crystal	symmetry	case	functional	result
ZnGeAsP	#24	-	r2SCAN+rVV10	crystal density 4.83 g cm⁻³; E_compound − E_competing phases 6 meV per atom; cohesion energy 3.33 eV per atom
Al7Ca2	#166	-	DFT-LDA	crystal density 2.56 g cm⁻³; E_compound − E_competing phases 27 meV per atom; N(EF) 0.42 per eV per atom
Pb2Ni2LaLi	#164	no spin	r2SCAN meta-GGA	crystal density 9.02 g cm⁻³; cohesion energy 3.71 eV per atom; N(EF) 0.683 per eV per atom
B2 PtSc	-	-	r2SCAN meta-GGA	crystal density 11.25 g cm⁻³; E_compound − E_competing phases 15 meV per atom; cohesion energy 6.16 eV per atom; N(EF) 0.54 per eV per atom
TaCu2RbTe4	#40	-	r2SCAN+rVV10	crystal density 6.08 g cm⁻³; E_compound − E_competing phases -5 meV per atom; cohesion energy 3.96 eV per atom
Al4Cr	#8	-	r2SCAN meta-GGA	crystal density 3.58 g cm⁻³; E_compound − E_competing phases 58 meV per atom; cohesion energy 3.68 eV per atom; N(EF) 0.27 per eV per atom
yttrium zirconate pyrochlore	-	-	r2SCAN meta-GGA	crystal density 5.43 g cm⁻³; E_compound − E_competing phases 55 meV per atom; cohesion energy 7.37 eV per atom
ZnMg3Te4	#121	-	r2SCAN+rVV10	crystal density 4.20 g cm⁻³; E_compound − E_competing phases 13 meV per atom; cohesion energy 3.04 eV per atom
Bi16Ge16IrTe47	#8	-	r2SCAN+rVV10	crystal density 6.69 g cm⁻³; E_compound − E_competing phases 46 meV per atom; cohesion energy 3.04 eV per atom; N(EF) 0.15 per eV per atom
Mo15Cs3Te17	#176	-	r2SCAN+rVV10	crystal density 6.76 g cm⁻³; E_compound − E_competing phases 1 meV per atom; cohesion energy 4.34 eV per atom; N(EF) 0.26 per eV per atom
ZnFe14Ge	#65	-	r2SCAN meta-GGA	crystal density 7.99 g cm⁻³; E_compound − E_competing phases 23 meV per atom; cohesion energy 4.43 eV per atom; N(EF) 0.47 per eV per atom
Ge8TeSe7	#2	-	r2SCAN+D4	crystal density 5.32 g cm⁻³; E_compound − E_competing phases 27 meV per atom